Calculated properties

PET-MAD-S 1.6 (machine-learned potential) run on Al2PN in No. 115 finished: mixing energy relative to AlP and AlN in the F-43m structure = 308.6 meV per atom